Computed values

| crystal | symmetry | functional | mean Sr-site bond distance (CN = 5) [Å] |
|---|---|---|---|
| Sr₂BiTaO₆ | C2/m | DFT-PBEsol | 2.543 |